Q: What does r²SCAN give for a neutral Si vacancy (site 4 of 6) in Si6C5Ge (space group P1) (36-atom cell, from the pure elements)?
A: The formation enthalpy is 4.55 eV.

Task: estimate the SevenNet-l3i5+D3(BJ) (machine-learned potential) result for a neutral O vacancy (next to 3 La and 1 Y) in La2YLuO6 (space group P3m1) (30-atom cell, from the pure elements).
Answer: formation enthalpy 6.63 eV